formula, case, theory, remark, result
clean (0001) facet of Ru, "inhibitor layer of diethyl sulfide (bound by Et2S → C2H5S* + C2H5*), 1.57 nm² cell", RPBE//r2SCAN+rVV10, r2SCAN+rVV10 missed its lab check on layers' densities and losses; this form may be reached only by further steps, reaction energy per molecule for raising the grafting density from 0 to 0.6 nm⁻² -1.52 eV; reaction energy per molecule for raising the grafting density from 0.6 to 1.3 nm⁻² -1.09 eV; reaction energy per molecule for raising the grafting density from 1.3 to 1.9 nm⁻² -0.93 eV; reaction energy per molecule for raising the grafting density from 1.9 to 2.5 nm⁻² -0.21 eV; reaction energy per molecule for raising the grafting density from 2.5 to 3.2 nm⁻² 1.42 eV
bare TiN(100), "inhibitor layer of 1,2-ethanedithiol (bound by ethanedithiol → C2H5S2* + ½ H2), 1.78 nm² cell", r2SCAN+rVV10, this method missed its lab check on layers' densities and losses; its electronic state is in doubt, reaction energy per molecule for raising the grafting density from 3.4 to 3.9 nm⁻² -0.77 eV